Simulation summary

Crystal & Symmetry & Case & Functional & Remark & Result \\
\hline
monoclinic ZrO2 & P21/c & Ti on Zr's site next to interstitial O, charge +2 & r2SCAN & - & Bader charge of O (one atom 1.1 Å from the defect's centre) -0.14 e; Bader charge of O (one atom 1.4 Å from the defect's centre) -0.68 e; Bader charge of O (one atom 1.5 Å from the defect's centre) -0.66 e; Bader charge of O (one atom 2.1 Å from the defect's centre) -1.29 e; Bader charge of O (one atom 2.3 Å from the defect's centre) -1.32 e; Bader charge of O (one atom 2.4 Å from the defect's centre) -1.25 e \\
fluorinated ZnO(10-10) surface of wurtzite, 11.9 F per nm² & - & surface O atom (bonded to 3 Zn, and to Ga of the adsorbate; 1.6 Å below the adsorbate-free surface's top heavy atom) beside reacted GaMe3 (split into C2H6Ga (on F and O) and CH3 (on Zn)), adsorbed at a surface density of 0.75 × 10¹⁴ per cm² & r2SCAN on r2SCAN+rVV10 geometries & the surface is metastable, as it has a lower form; other products may be lower & Bader charge of O (ground state) -1.26 e; Bader charge of O (with the core hole, counting its charge) -0.80 e \\
an extra O atom in amorphous Ni55W45 & - & in one cell, at the most stable site, with nearby atoms W 2.06, W 2.19, W 2.21, W 2.23, W 2.46 Å away & r2SCAN & a most stable site has a host atom moved to another place, and a lower one may have been missed; a learned potential made the glass & Bader charge of O -1.21 e; rough partial volume of O 3.3 Å³; largest displacement of a host atom (one of Ni) 3.26 Å \\
hydroxyl-covered monoclinic HfO2(001) with a bridging OH density of 7.6 × 10¹⁴ cm⁻² & - & surface O atom (bonded to 2 Hf, and to Hf of the adsorbate; 0.3 Å below the adsorbate-free surface's top heavy atom) beside intact adsorbed HfCl4, adsorbed at a surface density of 0.95 × 10¹⁴ per cm² & r2SCAN on r2SCAN+rVV10 geometries & partly dissociated, with a bond stretched by over 18% & Bader charge of O (ground state) -1.28 e; Bader charge of O (with the core hole, counting its charge) -0.78 e \\
beta-Ga2O3 & C2/m, monoclinic & In-Hf pair (In_Ga–Hf_Ga), charge state +1, at the Ga site coordinated by 6 O at 1.94–2.07 Å & r2SCAN & - & Bader charge of O (mean over 2 atoms 1.4 Å from the defect's centre) -1.33 e; Bader charge of O (mean over 2 atoms 2.5 Å from the defect's centre) -1.29 e; Bader charge of O (mean over 2 atoms 2.6 Å from the defect's centre) -1.31 e; Bader charge of Ga (one atom 2.7 Å from the defect's centre) 2.00 e; Bader charge of Ga (one atom 2.8 Å from the defect's centre) 2.00 e; Bader charge of O (mean over 2 atoms 3.3 Å from the defect's centre) -1.31 e \\
hydroxyl-terminated α-Al2O3(0001) at a bridging OH coverage of 15.3 nm⁻² & - & O atom (in a molecule with no bond to the surface; bonded to H and O; accepting an H bond from O, donating an H bond to O) of intact adsorbed H2O2, adsorbed at a surface density of 0.73 × 10¹⁴ per cm² & r2SCAN on r2SCAN+rVV10 geometries & - & Bader charge of O (ground state) -0.67 e \\
one oxygen atom introduced into the amorphous ZrB2 structure & - & in one cell, at the highest saddle of the easiest endless path, with nearby atoms B 1.49, Zr 2.08, Zr 2.11, Zr 2.15 Å away & r2SCAN & a learned potential made the glass & Bader charge of O -1.55 e; rough partial volume of O 8.2 Å³; largest displacement of a host atom (one of B) 0.68 Å \\
HfZrO4 & Pc, monoclinic & La-C pair (La_Zr–C_O), polar orthorhombic phase, Hf and Zr in alternate (001) planes, charge +1, on the O site with 2 Hf at 2.13 to 2.25 Å and 2 Zr at 2.13 to 2.26 Å, atom: O with 1 C at 1.52 Å, 2 Hf at 2.16 to 2.33 Å and 2 Zr at 2.32 to 2.80 Å, 1.5 Å from the defect & r2SCAN & - & Bader charge of O (ground state) -1.20 e; change in the Bader charge of O (from the perfect crystal) 0.14 e \\
bare Mo(110) & - & O atom (bonded to C, and to 3 Mo of the surface) of intact adsorbed 2,2,6,6-tetramethyl-3,5-heptanedione (enol), coverage 0.65 per nm² & r2SCAN on r2SCAN+rVV10 geometries & - & Bader charge of O (ground state) -1.17 e; Bader charge of O (with the core hole, counting its charge) -0.77 e; adsorbate's gain of Bader electrons with the core hole (which overstates the charge transfer) 0.68 \\
(101)-oriented α-cristobalite SiO2 with surface concentrations of 2.4 × 10¹⁴ OSi(CH3)3/cm² and 2.4 × 10¹⁴ OH/cm² & - & O atom (in a molecule with no bond to the surface; bonded to C; accepting an H bond from O) of intact adsorbed EtCOOH, adsorbed at a surface density of 0.61 × 10¹⁴ per cm² & r2SCAN on r2SCAN+rVV10 geometries & one of several forms of this termination; at best metastable, as a reacted form is lower & Bader charge of O (ground state) -1.23 e; Bader charge of O (with the core hole, counting its charge) -0.70 e; adsorbate's gain of Bader electrons with the core hole (which overstates the charge transfer) 0.10 \\
clean Si(111)(2×2), adatom–rest-atom model & - & O atom (in ClMoO2; bonded to Mo, and to Si of the surface; one of 2 alike) of reacted MoO2Cl2 (split into ClMoO2 (on Si) and Cl (on Si)), adsorbed at a surface density of 0.65 × 10¹⁴ per cm² & r2SCAN on r2SCAN+rVV10 geometries & the real surface's full reconstruction is left out; other products may be lower; less sure, as electrons probably drifted into a level that the hole pulls down & Bader charge of O (with the core hole, counting its charge) -0.84 e; adsorbate's gain of Bader electrons with the core hole (which overstates the charge transfer) 0.47 \\
rutile SnO2(110) hydroxylated to 4.7 terminal OH and 4.7 bridging OH per nm² & - & surface O atom (bonded to 2 Sn, and to Sn of the adsorbate; 0.6 Å below the adsorbate-free surface's top heavy atom) beside the adsorbed product of the step (O)2Sn(NMe2)2* + H2O → (O)2Sn(NMe2)(OH)* + HNMe2 (earlier: Sn(NMe2)4 binds at O-H and loses NMe2 as HNMe2, then the grafted group loses NMe2 as HNMe2 to another O-H), adsorbed at a surface density of 0.78 × 10¹⁴ per cm² & r2SCAN on r2SCAN+rVV10 geometries & one NMe2 had taken a further hydrogen beforehand, which the equation doesn't show; the product may have lower forms & Bader charge of O (ground state) -1.28 e; Bader charge of O (with the core hole, counting its charge) -0.80 e \\
bare Al(111) & - & O atom (in O3Ru; bonded to Ru) of reacted RuO4 (split into O3Ru (on Al) and O (on Al)), coverage 0.91 per nm² & r2SCAN on r2SCAN+rVV10 geometries & other products may be lower & Bader charge of O (ground state) -0.67 e; Bader charge of O (with the core hole, counting its charge) -0.54 e; adsorbate's gain of Bader electrons with the core hole (which overstates the charge transfer) 0.91 \\
A-La2O3 & - & O-Al pair (O_i–Al_La), q = -2 & r2SCAN & - & Bader charge of O (one atom 0.8 Å from the defect's centre) -1.52 e; Bader charge of La (one atom 1.9 Å from the defect's centre) 2.07 e; Bader charge of O (one atom 2.2 Å from the defect's centre) -1.34 e; Bader charge of La (mean over 2 atoms 2.4 Å from the defect's centre) 2.10 e; Bader charge of O (one atom 2.6 Å from the defect's centre) -1.50 e; Bader charge of O (mean over 2 atoms 2.8 Å from the defect's centre) -1.35 e \\
cubic Sc2O3 & Ia-3, cubic & vacancy-Al pair (V_O–Al_Sc), charge state +2, at the Sc site coordinated by 6 O at 2.08–2.16 Å & r2SCAN & - & Bader charge of O (mean over 2 atoms 1.8 Å from the defect's centre) -1.50 e; Bader charge of O (one atom 2.3 Å from the defect's centre) -1.48 e; Bader charge of O (one atom 2.5 Å from the defect's centre) -1.48 e; Bader charge of Sc (mean over 2 atoms 2.8 Å from the defect's centre) 2.03 e; Bader charge of O (one atom 2.8 Å from the defect's centre) -1.49 e; Bader charge of O (one atom 3.1 Å from the defect's centre) -1.39 e \\
GaN(0001), with OH on three in four of the top Ga atoms and H2O on the rest & - & surface O atom (bonded to H and Ga; accepting an H bond from O, donating an H bond to O; 0.1 Å below the adsorbate-free surface's top heavy atom; one of 2 alike) beside the adsorbed product of the step O-H* + ZnEt2 → O-ZnEt* + C2H6, coverage 0.95 per nm² & r2SCAN on r2SCAN+rVV10 geometries & the slab has an unscreened polarization field; the surface is metastable, as it has a lower form; the product may have lower forms & Bader charge of O (ground state) -1.27 e; Bader charge of O (with the core hole, counting its charge) -0.88 e; range of the initial-state O 1s shifts over the like atoms (highest less lowest) 0.15 eV \\
bare zinc-blende ZnS(110) & - & O atom (bonded to Mo, and to Zn of the surface; one of 2 alike) of intact adsorbed MoO2Cl2, coverage 0.82 per nm² & r2SCAN on r2SCAN+rVV10 geometries & less sure, as electrons probably drifted into a level that the hole pulls down & Bader charge of O (with the core hole, counting its charge) -0.61 e; adsorbate's gain of Bader electrons with the core hole (which overstates the charge transfer) 0.46 \\
OH-terminated anatase TiO2(001) (4.7 terminal OH nm⁻²) & - & O atom (in C6H18N3O3Ti; bonded to H and O; donating an H bond to O) of the adsorbed product of the step O-Ti(NMe2)3* + O3 → O-Ti(NMe2)2(NMeCH2-OOOH)* (earlier: Ti(NMe2)4 binds at O-H and loses NMe2 as HNMe2), adsorbed at a surface density of 0.78 × 10¹⁴ per cm² & r2SCAN on r2SCAN+rVV10 geometries & the real surface's full reconstruction is left out; the product may have lower forms; less sure, as electrons probably drifted into a level that the hole pulls down & Bader charge of O (with the core hole, counting its charge) -0.42 e; adsorbate's gain of Bader electrons with the core hole (which overstates the charge transfer) 0.12 \\
amorphous Si3N4 with NH2 and NH surface densities of 4.3 and 4.3 nm⁻², respectively & - & O atom (in C11H20O2; bonded to C, and to Si of the surface; accepting an H bond from O) of reacted 2,2,6,6-tetramethyl-3,5-heptanedione (enol) (inserted into a surface Si-N bond), adsorbed at a surface density of 0.43 × 10¹⁴ per cm² & r2SCAN on r2SCAN+rVV10 geometries & one small patch, and a learned potential made the glass; the surface is metastable, as it has a lower form; other products may be lower & Bader charge of O (ground state) -1.39 e; Bader charge of O (with the core hole, counting its charge) -0.82 e; adsorbate's gain of Bader electrons with the core hole (which overstates the charge transfer) 0.28 \\
wurtzite BeO & P63mc, hexagonal & F-F pair (F_O–F_O), q = -2 & r2SCAN & leaves out electrons in basins with no nucleus & Bader charge of O (mean over 2 atoms 3.5 Å from the defect's centre) -1.71 e; Bader charge of Be (one atom 3.5 Å from the defect's centre) 1.46 e \\
p(2×2) asymmetric-dimer phase of clean Si0.5Ge0.5(100) & - & O atom (bonded to H and C) of intact adsorbed HCOOH, adsorbed at a surface density of 0.82 × 10¹⁴ per cm² & r2SCAN on r2SCAN+rVV10 geometries & one random arrangement of the alloy & Bader charge of O (ground state) -1.20 e \\
bare Ni(111) & - & O atom (in CO; bonded to C) of the adsorbed product of the step CoCp(CO)2 → Co(C5H5)(CO)* + CO*, coverage 1.20 per nm² & r2SCAN on r2SCAN+rVV10 geometries & the product may have lower forms & Bader charge of O (ground state) -1.11 e; Bader charge of O (with the core hole, counting its charge) -0.73 e; adsorbate's gain of Bader electrons with the core hole (which overstates the charge transfer) 0.94 \\
W(110)/a-SiO2/W(110) stack with 1.8 extra O atoms per nm² & - & O atom (bonded to 2 Si at 1.62 to 1.65 Å with an angle of 141°; 1.9 Å from the defect's centre; 3.3 Å into the amorphous SiO2 from the electrode's outer plane) at an O vacancy (1.7 Å into the amorphous SiO2 from the electrode's outer plane) in a stack & r2SCAN & one small model of the interface; the stack has a lower, rebuilt form & Bader charge of O (ground state) -1.69 e; gain of electrons on the atom with a core hole (in the bands within about 1 eV of the Fermi level) -0.01 \\
pristine GaAs (110) facet & - & O atom (in OH; bonded to H, and to Ga of the surface) of the adsorbed product of the step H2O → OH* + H* (H2O dissociates at a bond to H), adsorbed at a surface density of 0.74 × 10¹⁴ per cm² & r2SCAN on r2SCAN+rVV10 geometries & the product may have lower forms & Bader charge of O (ground state) -1.23 e; Bader charge of O (with the core hole, counting its charge) -0.81 e; adsorbate's gain of Bader electrons with the core hole (which overstates the charge transfer) 0.34 \\
bare Ru(0001) & - & O atom (in C5O5W; bonded to C; one of 3 alike) of the adsorbed product of the step W(CO)6 → W(CO)5* + CO*, coverage 0.99 per nm² & r2SCAN on r2SCAN+rVV10 geometries & the product may have lower forms & Bader charge of O (ground state) -1.11 e; range of the initial-state O 1s shifts over the like atoms (highest less lowest) 0.17 eV \\
alpha-quartz GeO2 & P3121, trigonal & P-Hf pair (P_Ge–Hf_Ge), q = +1 & r2SCAN & - & Bader charge of O (one atom 4.6 Å from the defect's centre) -1.25 e \\
cubic Y2O3 & - & N-Ge pair (N_O–Ge_Y), q = -2, Y site (6 × O, 2.28 Å) & r2SCAN & - & Bader charge of O (one atom 2.4 Å from the defect's centre) -1.43 e; Bader charge of O (one atom 2.5 Å from the defect's centre) -1.42 e; Bader charge of Y (one atom 2.6 Å from the defect's centre) 2.16 e; Bader charge of Y (one atom 2.7 Å from the defect's centre) 2.17 e; Bader charge of Y (one atom 3.0 Å from the defect's centre) 2.17 e; Bader charge of O (one atom 3.1 Å from the defect's centre) -1.43 e \\
Ti3AlC(001)/monoclinic HfO2(001)/Ti3AlC(001) & - & O atom (bonded to 2 Hf at 1.97 to 2.04 Å and 1 La at 2.41 Å; bonded to the added La; 2.7 Å into the monoclinic HfO2(001) from the electrode's outer plane) at La on Ti's site (0.5 Å outside the electrode's outer plane) in a stack & r2SCAN & one small model of the interface; atoms move off their sites; the stack's own moments are left out & Bader charge of O (ground state) -1.37 e; gain of electrons on the atom with a core hole (in the bands within about 1 eV of the Fermi level) 0.00 \\
dimerized Ge(100) (2×1) fully covered by OH/H pairs, one per dimer, with the OH groups in line along one side of the row & - & surface O atom (bonded to H and Ge, and to In of the adsorbate; 1.1 Å below the adsorbate-free surface's top heavy atom) beside reacted InMe3 (split into C2H6In (on O) and CH3 (on Ge)), adsorbed at a surface density of 0.78 × 10¹⁴ per cm² & r2SCAN on r2SCAN+rVV10 geometries & other products may be lower & Bader charge of O (ground state) -1.29 e; Bader charge of O (with the core hole, counting its charge) -0.84 e \\
pristine AlN (10-10) facet & - & O atom (in C6O5W; bonded to C; 5.1 Å above the adsorbate-free surface's top heavy atom) of reacted W(CO)6 (split into C6O5W (on Al and N) and O (on Al)), adsorbed at a surface density of 1.08 × 10¹⁴ per cm² & r2SCAN on r2SCAN+rVV10 geometries & other products may be lower & Bader charge of O (ground state) -1.11 e \\
Cu2O & Pn-3m, cubic & Zn-Zn pair (Zn_Cu–Zn_Cu), charge 0, atom: O with 3 Cu at 1.82 to 1.89 Å and 1 Zn at 1.96 Å, 2.0 Å from the defect & r2SCAN & - & Bader charge of O (ground state) -1.13 e; change in the Bader charge of O (from the perfect crystal) -0.03 e \\
rhombohedral LaAlO3 & - & Mg-Ca pair (Mg_Al–Ca_La), q = 0 & r2SCAN & - & Bader charge of O (one atom 4.3 Å from the defect's centre) -1.58 e; Bader charge of O (one atom 5.0 Å from the defect's centre) -1.58 e \\